Computed values

## alpha-SnSe in Pnma, Li on Sn's site
HSE06 hybrid DFT results
trap level Et − Ev (0/-): 0.00 eV
trap depth Ec − Et (0/-): 1.04 eV

## ZnBeTe2 in Pmn21, Be-site Li
HSE06 hybrid DFT results
trap level Et − Ev (0/-): 0.06 eV
trap depth Ec − Et (0/-): 2.56 eV